DFT results

Task: estimate the r2SCAN+rVV10 result for the ligand transfer F* + Ga(CH3)3 → CH3* + GaF(CH3)2, which hands CH3 to a top Si atom (originally bonded to 3 O and 1 F) on SiO2(101) (α-cristobalite) with 4.9 F nm⁻² (1.63 nm² surface cell) (remark: not checked against measurements).
Answer: adsorption energy before reaction (negative if bound) -0.43 eV, reaction energy (from the separated reactants to the separated products) 0.02 eV, reaction energy (from the separated reactants to the adsorbed products, before desorption) -0.39 eV and desorption energy of the gaseous product 0.41 eV

Q: What does HSE06-D3(BJ)//r2SCAN+rVV10 give for the reaction PH3(g) → PH2* + H* (dissociative adsorption) at the two atoms of one dimer (bare Si and bare Si) on clean Si(001)-2×1 at an in-plane strain of +3.0% (2.51 nm² surface cell) (remark: not checked against measurements)?
A: The adsorption energy before reaction (negative if bound) is -1.39 eV and the reaction energy (from the separated reactants to the product) is -2.47 eV.

Q: What does r2SCAN+rVV10 give for the reaction BH3(g) + H* → BH2* + H2(g) (exchange with a surface group; the two bonds swap partners) at a surface Si atom on H-covered Si0.5Ge0.5(001)-2×1, strained to the lattice of Si (−2.0%) (2.36 nm² cell) (remark: not checked against measurements; one random arrangement of the alloy)?
A: The adsorption energy before reaction (negative if bound) is -0.83 eV.

Task: estimate the HSE06-D3(BJ)//r2SCAN+rVV10 with a ωB97M-V cluster correction result for the etch step (*N)2(*NH)Si(OH) + HCl(g) → (*N)2SiCl(OH)···*NH2 (HCl adding across the Si-N back bond (to *NH)) on β-Si3N4(0001) with 6.0 × 10¹⁴ NH2/cm² and 6.0 × 10¹⁴ NH/cm² (1.50 nm² surface cell) (remark: not checked against measurements).
Answer: adsorption energy before reaction (negative if bound) -0.51 eV